Computed values

Ca3SnTe4 [Pm-3m, #221] was studied in DFT (LDA) (remark: doubtful), where its enthalpy of mixing ΔH_mix from the Fm-3m end members SnTe and CaTe equals 19.88 meV per atom.